With revPBE, we obtain for Hf2CoNi2Si4 in Imm2 an average DOS within approximately ±0.2 eV of the Fermi level of 0.669 states/eV per atom.